a shorted capacitor of tetragonal (P4mm) BaTiO3 (001) between VO2-ended SrVO3(001) electrodes, 17 cation planes thick, ending in BaO, cubic perovskite SrVO3 strained to fit the film, abrupt single-domain model, at the interface that the polarization points away from by r2SCAN+rVV10 (remark: not checked against measurements) → number of contacts per unit area between film Ba and electrode V atoms 25.4 per nm², shortest Ba(film)–V(electrode) distance 3.42 angstrom, mean interfacial bond length between film Ba and electrode V 3.42 angstrom, number of contacts per unit area between film Ba and electrode Sr atoms 6.4 per nm², shortest Ba(film)–Sr(electrode) distance 3.83 angstrom, mean interfacial bond length between film Ba and electrode Sr 3.83 angstrom